Simulation summary

With r²SCAN on HSE06 geometries, we obtain for the B–P complex (B_C–P_Si) in 4H-silicon carbide in P6_3mc (4H polytype, charge +1, spin 1/2, on the quasi-cubic site of C and the quasi-cubic site of Si, about C1 symmetry, nucleus: Si with 3 C at 1.88 to 1.90 Å and 1 B at 1.95 Å, 1.95 Å from the atom with the most spin) (remark: the isotropic part lacks core polarization) a ²⁹Si isotropic hf coupling (Axx + Ayy + Azz)/3 of 18.5 MHz and an A_dip(²⁹Si) (A∥ = A_iso + 2A_dip) of 0.50 MHz.